DFT results

| compound | case | theory | remark | formation energy of the initial state from the neutral site and gas-phase NH3 [eV] |
|---|---|---|---|---|
| an O vacancy near the interface of SiO2 on Si0.75Ge0.25(001) strained to Si | 2.0 Å into the amorphous SiO2 from interface 1, total charge 0, reaction: Si-Si + NH3 → Si-NH2 + H-Si | RPBE | one path at one site in one model; an end point may not be fully relaxed; may include a change elsewhere in the stack; not checked against measurements | 0.85 |
| a regular Si-Si bond near the interface of SiO2 on Si(001) (model 2) | 1.9 Å into the Si from interface 1, total charge 0, reaction: Si-Si + NH3 → Si-NH2 + H-Si | HSE06 | one path at one site in one model; an end point may not be fully relaxed; the path dips below its start; not checked against measurements | 0.29 |